Computed values

When a defect pair of a vanadium dopant on a Si site and a C vacancy in 4H-SiC (on the hexagonal C and hexagonal Si sites, magnetic moment 1 μB in the +2 charge state and 2 μB in the +1 state, metastable configuration at charge +2) is calculated with DFT-HSE06 (remark: such values missed their lab check), the 0 K emission peak width (FWHM) for capture of a CBM electron by the +2 charge state is 0.36 eV.
When a vacancy of O next to a vacancy of O in alpha-Al2O3 (R-3c) (net spin 1 μB at charge +3 and 0 μB at charge +2) is calculated with DFT-r2SCAN (remark: one charge is never the lowest (negative U); a lower electronic state was found; the pair isn't bound at some charges; such values missed their lab check), the 0 K emission peak width (FWHM) for capture of a CBM electron by the +3 charge state is 0.69 eV.
We ran HISS on the Ge–Se complex (Ge_Si–Se_Si) in diamond cubic Si (Fd-3m) (total spin moment of 1 μB in the +1 charge state and 0 μB in the 0 charge state) (remark: such values missed their lab check) and found that its 0 K emission peak width (FWHM) for capture of a CBM electron by the +1 charge state is 0.06 eV and its PL FWHM (0 K, hole capture, initial charge 0) is 0.06 eV.
We ran HISS on the Ga–Zr complex (Ga_Si–Zr_Si) in alpha-quartz SiO2 (P3221) (total spin moment of 1 μB in the 0 charge state and 0 μB in the -1 charge state) (remark: the pair isn't bound at some charges; such values missed their lab check) and found that its 0 K emission peak width (FWHM) for capture of a CBM electron by the 0 charge state is 0.65 eV and its PL FWHM (0 K, hole capture, initial charge -1) is 0.59 eV.
When the vacancy–H complex (V_N–H_i) in beta-Si3N4 (P63/m) (N site with 3 Si ligands, mean bond length 1.74 Å, net spin moment 1 μB when the charge is -1 and 0 μB when it is -2, metastable geometry at charge -2) is calculated with DFT-HSE06 (remark: one charge is never the lowest (negative U); such values missed their lab check), the PL FWHM (0 K, hole capture, initial charge -2) is 0.59 eV.
When Zn on Al's site next to a vacancy of Al in wurtzite AlN (P63mc) (net spin 3 μB at charge -1 and 2 μB at charge -2) is calculated with HISS (remark: the spin is unsure; the pair isn't bound at some charges; such values missed their lab check), the 0 K emission peak width (FWHM) for capture of a CBM electron by the -1 charge state is 0.57 eV.
When Re at a substitutional site in C (Fd-3m) (total spin moment of 1 μB in the 0 charge state and 0 μB in the -1 charge state) is calculated with HISS (remark: such values missed their lab check), the 0 K emission peak width (FWHM) for capture of a CBM electron by the 0 charge state is 0.12 eV and the PL FWHM (0 K, hole capture, initial charge -1) is 0.12 eV.